| Crystal | Symmetry | System | Theory | Result |
|---|---|---|---|---|
| hexagonal AlN | P6₃mc | wurtzite structure, in shear on (0001) along [1-100], other stresses relaxed | RPBE | true shear stress (at 21% shear strain) 17.7 GPa; true shear stress (at 24.5% shear strain) 19.0 GPa; true shear stress (at 28% shear strain) 19.6 GPa; true shear stress (at 31.5% shear strain) 19.5 GPa; true shear stress (at 35% shear strain) 17.5 GPa |
| Si | Fd-3m | ordered Mg-for-Si substitution (1 per 16 Si sites), neutral Si15Mg cell of symmetry F-43m, in shear on (111) along [11-2], other stresses relaxed | r2SCAN | true shear stress (at 1.4% shear strain) 0.44 GPa; true shear stress (at 3.5% shear strain) 1.08 GPa; true shear stress (at 7% shear strain) 2.20 GPa; true shear stress (at 10.5% shear strain) 3.29 GPa; true shear stress (at 14% shear strain) 4.23 GPa; true shear stress (at 17.5% shear strain) 4.94 GPa |